Computed values

compound	symmetry	method	remark	volume [Å³/atom]
MoMn3Te4	P-43m	DFT (r2SCAN)	doubtful	29.5